InGaZnO4 (amorphous, low density, 5.53 g/cm³), O atom (neighbours Zn at 2.06 Å (which has 4 O), In at 2.09 Å (5 O), In at 2.12 Å (3 O), In at 2.17 Å (5 O); 2.53 Å from the defect) at an O vacancy holding one H (charge -1; as H on metal; the missing O was bonded to 1 In, 1 Ga and 1 Zn; nearest metals Ga at 1.8 Å, Zn at 1.9 Å, In at 2.6 Å, Ga at 2.8 Å and Ga at 3.4 Å); LAK ΔSCF on r2SCAN geometries (remark: not checked against measurements; a learned potential made the glass; metals trap two of the electrons, and in HSE06 such forms are almost never as stable as charge +1; without the cell's charged background, about 0.2 eV higher per unit of positive charge); O 1s core-level shift (CLS) from the mean O binding energy in the pristine film 0.32 eV